Simulation summary

Calculations on Nd2Ti2O5S2 (space group I4/mmm) with r2SCAN meta-GGA yield a highest polar longitudinal optical phonon frequency of 1027 cm^-1.
With r2SCAN meta-GGA, we obtain for BeHgSe2 (space group I-42d, #122) a highest polar longitudinal optical phonon frequency of 496 cm^-1.
With r2SCAN+U+rVV10 and HSE06, we obtain for N2H8VOF4 (space group Pna2_1, #33) a highest polar longitudinal optical phonon frequency of 3460 cm^-1.
Calculations on MoY2O6 (space group P4_2/mnm, #136) with r2SCAN meta-GGA yield a highest polar longitudinal optical phonon frequency of 754 cm^-1.
Calculations on MoWTeSe3 (space group P-6m2, #187) with r2SCAN and r2SCAN+rVV10 yield a highest polar longitudinal optical phonon frequency of 350 cm^-1.
Calculations on Zn2LiRbO3 (space group P4_2/mnm, #136) with r2SCAN meta-GGA yield a highest polar longitudinal optical phonon frequency of 635 cm^-1.
Calculations on Rb3BS3 (space group P2_1/c, #14) with r2SCAN and r2SCAN+rVV10 yield a highest polar longitudinal optical phonon frequency of 832 cm^-1.
With r2SCAN meta-GGA, we obtain for CaMgSe2 (space group R-3m) a highest polar longitudinal optical phonon frequency of 303 cm^-1.
With r2SCAN+U and HSE06, we obtain for FeCr(PO4)2 (space group P21/m) a highest polar longitudinal optical phonon frequency of 1252 cm^-1.
With r2SCAN meta-GGA, we obtain for ABW-type LiZnPO4·H2O a highest polar longitudinal optical phonon frequency of 3662 cm^-1.
With r2SCAN and r2SCAN+rVV10, we obtain for C4H8BNaO4 (space group C2/c, #15) a highest polar longitudinal optical phonon frequency of 3077 cm^-1.
Calculations on SrAl4S7 (space group Pmn21) with r2SCAN meta-GGA yield a highest polar longitudinal optical phonon frequency of 552 cm^-1.